{"formula": "amorphous Ga-Zn oxide (Ga:Zn = 1:5)", "case": "Zn atom (neighbours O at 2.00, 2.08 and 2.19 Å; H at 1.69 Å; nearest metal Zn at 2.71 Å; 1.69 Å from the defect) at an O vacancy with one H 2.8 Å away (charge -1; as H on metal; the missing O was bonded to 1 Ga and 2 Zn; the metals nearest to the vacant site are Zn at 1.5 Å, Ga at 1.6 Å, Zn at 1.9 Å, Zn at 3.2 Å and Zn at 3.5 Å)", "xc": "r2SCAN meta-GGA", "remark": "such values missed their lab check; a learned potential made the glass; metals trap two of the electrons, and in HSE06 such forms are almost never as stable as charge +1", "⁶⁷Zn quadrupolar coupling constant C_Q [MHz]": -17.9, "η (EFG)": 0.75}